Simulation summary

With r2SCAN + SOC, we obtain for Ag₂CdO₄ (I4₁/a, tetragonal) (remark: The undoped crystal's own electrons and holes change the coefficient by 10 μV/K or more up to 10¹⁹ per cm³ at 900 K, and the second set's often at heavier doping and lower temperature too. Those values, of which some even have their sign reversed, hang on the gap, and on giving electrons and holes the same relaxation time. r2SCAN usually makes a gap too narrow. HSE06 gives these bands a gap of 2.15 eV; The holes are so heavy that they may hop rather than move in bands, which the calculation assumes) an intrinsic σ/τ at 600 K of 0.00041 ×10¹⁸ per Ω m s and an intrinsic σ/τ at 900 K of 0.022 ×10¹⁸ per Ω m s. Calculations on BaLa₂In₂S₇ (Pbam, orthorhombic) with r2SCAN + SOC yield an intrinsic σ/τ at 900 K of 9.7e-05 ×10¹⁸ per Ω m s. With r2SCAN + SOC, we obtain for Sr5Bi3F (I4/mcm) (remark: The undoped crystal's own electrons and holes change the coefficient by 10 μV/K or more up to 10¹⁸ per cm³ at 300 K, up to 10¹⁹ at 600 K and up to 10¹⁹ at 900 K, and the second set's often at heavier doping and lower temperature too. Those values hang on the gap, and on giving electrons and holes the same relaxation time. r2SCAN usually makes a gap too narrow. HSE06 gives these bands a gap of 0.01 eV) an intrinsic σ/τ at 300 K of 0.11 ×10¹⁸ per Ω m s, an intrinsic σ/τ at 600 K of 0.59 ×10¹⁸ per Ω m s and an intrinsic σ/τ at 900 K of 1.5 ×10¹⁸ per Ω m s. Calculations on Sr₂ZnN₂ (I4/mmm, tetragonal) with HSE06 + SOC yield an intrinsic σ/τ at 900 K of 0.00033 ×10¹⁸ per Ω m s. Calculations on MgSiAsP (I2₁2₁2₁, orthorhombic) with r2SCAN + SOC yield an intrinsic σ/τ at 900 K of 0.00038 ×10¹⁸ per Ω m s. Calculations on Er2MgGe2 (P4/mbm) with r2SCAN + SOC (remark: The undoped crystal's own electrons and holes change the coefficient by 10 μV/K or more up to 10²¹ per cm³ at 300 K, up to 10²¹ at 600 K and up to 10²¹ at 900 K, and the second set's often at heavier doping and lower temperature too. Those values hang on the overlap, and on giving electrons and holes the same relaxation time. r2SCAN can close a real gap. In the DFT code and without spin-orbit coupling, HSE06 gives these bands no gap) yield an intrinsic σ/τ at 300 K of 160 ×10¹⁸ per Ω m s, an intrinsic σ/τ at 600 K of 160 ×10¹⁸ per Ω m s and an intrinsic σ/τ at 900 K of 160 ×10¹⁸ per Ω m s. Calculations on CuSi₂P₃ (Cc, monoclinic) with r2SCAN + SOC (remark: The undoped crystal's own electrons and holes change the coefficient by 10 μV/K or more up to 10¹⁸ per cm³ at 600 K and up to 10¹⁹ at 900 K, and the second set's often at heavier doping and lower temperature too. Those values, of which some even have their sign reversed, hang on the gap, and on giving electrons and holes the same relaxation time. r2SCAN usually makes a gap too narrow. HSE06 gives these bands a gap of 0.98 eV) yield a smallest principal value of intrinsic σ/τ at 300 K of 6.1e-05 ×10¹⁸ per Ω m s, a smallest principal value of intrinsic σ/τ at 600 K of 0.032 ×10¹⁸ per Ω m s and a smallest principal value of intrinsic σ/τ at 900 K of 0.32 ×10¹⁸ per Ω m s. With HSE06 + SOC, we obtain for ordered ZrSe₀.₅S₁.₅ (C2/m, monoclinic) an intrinsic σ/τ at 600 K of 3.9e-05 ×10¹⁸ per Ω m s and an intrinsic σ/τ at 900 K of 0.0046 ×10¹⁸ per Ω m s. With HSE06 + SOC, we obtain for Zr₃Sn₂S₈ (C2/m, monoclinic) an intrinsic σ/τ at 600 K of 0.00027 ×10¹⁸ per Ω m s and an intrinsic σ/τ at 900 K of 0.014 ×10¹⁸ per Ω m s. Calculations on ordered CdSiAs₀.₅P₁.₅ (C2, monoclinic) with HSE06 + SOC yield an intrinsic σ/τ along the most conductive axis at 900 K of 3.8e-05 ×10¹⁸ per Ω m s, an undoped electrical conductivity normalised by relaxation time τ (second principal axis, 900 K) of 3.6e-05 ×10¹⁸ per Ω m s and a smallest principal value of intrinsic σ/τ at 900 K of 2.8e-05 ×10¹⁸ per Ω m s. With r2SCAN + SOC, we obtain for MgB₂C₂ (Cmce, orthorhombic) (remark: The undoped crystal's own electrons and holes change the coefficient by 10 μV/K or more up to 10¹⁸ per cm³ at 900 K, and the second set's often at heavier doping and lower temperature too. Those values hang on the gap, and on giving electrons and holes the same relaxation time. r2SCAN usually makes a gap too narrow. HSE06 gives these bands a gap of 1.85 eV) an intrinsic σ/τ at 600 K of 5e-05 ×10¹⁸ per Ω m s and an intrinsic σ/τ at 900 K of 0.0069 ×10¹⁸ per Ω m s. Calculations on AgBi₂Se₃Cl (P2₁/m, monoclinic) with HSE06 + SOC yield an intrinsic σ/τ along the most conductive axis at 600 K of 0.0051 ×10¹⁸ per Ω m s, an intrinsic σ/τ along the most conductive axis at 900 K of 0.13 ×10¹⁸ per Ω m s, an undoped electrical conductivity normalised by relaxation time τ (second principal axis, 600 K) of 0.0030 ×10¹⁸ per Ω m s, an undoped electrical conductivity normalised by relaxation time τ (second principal axis, 900 K) of 0.084 ×10¹⁸ per Ω m s, a smallest principal value of intrinsic σ/τ at 600 K of 0.0025 ×10¹⁸ per Ω m s and a smallest principal value of intrinsic σ/τ at 900 K of 0.061 ×10¹⁸ per Ω m s. Calculations on PrAsS (Pnma, orthorhombic) with r2SCAN + SOC (remark: The undoped crystal's own electrons and holes change the coefficient by 10 μV/K or more up to 10¹⁸ per cm³ at 300 K, up to 10¹⁹ at 600 K and up to 10²⁰ at 900 K, and the second set's often at heavier doping and lower temperature too. Those values, of which some even have their sign reversed, hang on the gap, and on giving electrons and holes the same relaxation time. r2SCAN usually makes a gap too narrow. In the DFT code and without spin-orbit coupling, HSE06 gives these bands a gap of 0.05 eV) yield a conductivity-to-relaxation-time ratio (undoped, a direction, 300 K) of 0.026 ×10¹⁸ per Ω m s, a conductivity-to-relaxation-time ratio (undoped, a direction, 600 K) of 0.18 ×10¹⁸ per Ω m s, a conductivity-to-relaxation-time ratio (undoped, a direction, 900 K) of 0.46 ×10¹⁸ per Ω m s, an intrinsic σ/τ along b at 300 K of 2.5 ×10¹⁸ per Ω m s, an intrinsic σ/τ along b at 600 K of 13 ×10¹⁸ per Ω m s and an intrinsic σ/τ along b at 900 K of 25 ×10¹⁸ per Ω m s. With r2SCAN + SOC, we obtain for Ag(XeF₂)₂(PF₆) (I4/mcm, tetragonal) an intrinsic σ/τ at 900 K of 0.00044 ×10¹⁸ per Ω m s. Calculations on Ba₂Mg₂As₂O (C2/m, monoclinic) with r2SCAN + SOC yield an intrinsic σ/τ along the most conductive axis at 900 K of 0.0011 ×10¹⁸ per Ω m s, an undoped electrical conductivity normalised by relaxation time τ (second principal axis, 900 K) of 0.00043 ×10¹⁸ per Ω m s and a smallest principal value of intrinsic σ/τ at 900 K of 0.00034 ×10¹⁸ per Ω m s. With HSE06 + SOC, we obtain for SnSb₂Te₄ (R3̄m, rhombohedral) an intrinsic σ/τ at 300 K of 0.042 ×10¹⁸ per Ω m s, an intrinsic σ/τ at 600 K of 0.55 ×10¹⁸ per Ω m s and an intrinsic σ/τ at 900 K of 2.1 ×10¹⁸ per Ω m s. With HSE06 + SOC, we obtain for Ba₃Ga₂Sb₄ (C2/m, monoclinic) a smallest principal value of intrinsic σ/τ at 300 K of 13 ×10¹⁸ per Ω m s, a smallest principal value of intrinsic σ/τ at 600 K of 14 ×10¹⁸ per Ω m s and a smallest principal value of intrinsic σ/τ at 900 K of 14 ×10¹⁸ per Ω m s. Calculations on BiInS₂ (C2/c, monoclinic) with HSE06 + SOC yield an intrinsic σ/τ at 300 K of 260 ×10¹⁸ per Ω m s, an intrinsic σ/τ at 600 K of 260 ×10¹⁸ per Ω m s and an intrinsic σ/τ at 900 K of 260 ×10¹⁸ per Ω m s. Calculations on YbMgGa₄ (P6̄m2, hexagonal) with r2SCAN + SOC (remark: The undoped crystal's own electrons and holes change the coefficient by 10 μV/K or more up to 10²¹ per cm³ at 300 K, up to 10²¹ at 600 K and up to 10²¹ at 900 K, and the second set's often at heavier doping and lower temperature too. Those values, of which some even have their sign reversed, hang on the overlap, and on giving electrons and holes the same relaxation time. r2SCAN can close a real gap. HSE06 gives these bands no gap) yield an intrinsic σ/τ at 300 K of 150 ×10¹⁸ per Ω m s, an intrinsic σ/τ at 600 K of 170 ×10¹⁸ per Ω m s and an intrinsic σ/τ at 900 K of 210 ×10¹⁸ per Ω m s. Calculations on RbAuI₃ (C2/m, monoclinic) with r2SCAN + SOC (remark: The undoped crystal's own electrons and holes change the coefficient by 10 μV/K or more up to 10¹⁹ per cm³ at 600 K and up to 10²⁰ at 900 K, and the second set's often at heavier doping and lower temperature too. Those values, of which some even have their sign reversed, hang on the gap, and on giving electrons and holes the same relaxation time. r2SCAN usually makes a gap too narrow. HSE06 gives these bands a gap of 0.79 eV) yield an intrinsic σ/τ along the most conductive axis at 300 K of 0.00049 ×10¹⁸ per Ω m s, an intrinsic σ/τ along the most conductive axis at 600 K of 0.17 ×10¹⁸ per Ω m s, an intrinsic σ/τ along the most conductive axis at 900 K of 1.4 ×10¹⁸ per Ω m s, an undoped electrical conductivity normalised by relaxation time τ (second principal axis, 300 K) of 0.00036 ×10¹⁸ per Ω m s, an undoped electrical conductivity normalised by relaxation time τ (second principal axis, 600 K) of 0.11 ×10¹⁸ per Ω m s and an undoped electrical conductivity normalised by relaxation time τ (second principal axis, 900 K) of 0.87 ×10¹⁸ per Ω m s. Calculations on ordered LaSe₁.₇₅S₀.₂₅ (P1, triclinic) with r2SCAN + SOC (remark: The undoped crystal's own electrons and holes change the coefficient by 10 μV/K or more up to 10¹⁹ per cm³ at 600 K and up to 10¹⁹ at 900 K, and the second set's often at heavier doping and lower temperature too. Those values hang on the gap, and on giving electrons and holes the same relaxation time. r2SCAN usually makes a gap too narrow) yield an intrinsic σ/τ at 300 K of 0.0034 ×10¹⁸ per Ω m s, an intrinsic σ/τ at 600 K of 0.28 ×10¹⁸ per Ω m s and an intrinsic σ/τ at 900 K of 1.5 ×10¹⁸ per Ω m s. With r2SCAN + SOC, we obtain for ordered HgTe₀.₈Se₀.₂ (R3m, rhombohedral) (remark: The undoped crystal's own electrons and holes change the coefficient by 10 μV/K or more up to 10¹⁹ per cm³ at 300 K, up to 10²⁰ at 600 K and up to 10²⁰ at 900 K, and the second set's often at heavier doping and lower temperature too. Those values, of which some even have their sign reversed, hang on the overlap, and on giving electrons and holes the same relaxation time. r2SCAN can close a real gap. HSE06 gives these bands a gap of 0.01 eV) an intrinsic σ/τ at 300 K of 0.83 ×10¹⁸ per Ω m s, an intrinsic σ/τ at 600 K of 2.2 ×10¹⁸ per Ω m s and an intrinsic σ/τ at 900 K of 3.8 ×10¹⁸ per Ω m s. Calculations on rhombohedral BiI3 (R-3) with HSE06 + SOC yield a conductivity-to-relaxation-time ratio (undoped, a direction, 900 K) of 0.00022 ×10¹⁸ per Ω m s and a conductivity-to-relaxation-time ratio (undoped, c direction, 900 K) of 7.3e-05 ×10¹⁸ per Ω m s. With r2SCAN + SOC, we obtain for BaSeS₂ (P4̄2₁m, tetragonal) an intrinsic σ/τ at 900 K of 0.00042 ×10¹⁸ per Ω m s.